Calculated properties

[HSE] Eu2AgAuAs2 (P-6m2): magnetization M = 2.3 μB/atom
[PBEsol+SOC] Sn2VS3Te3 (P3m1): magnetization M = 0.1 μB/atom
[BLYP] Fe2CoMn3 (P2/m), pressure: 4 GPa: magnetization M = 0.0 μB/atom
[GGA-PBEsol] Co2BiSbO6 (R-3), ferromagnetic configuration: magnetization M = 0.6 μB/atom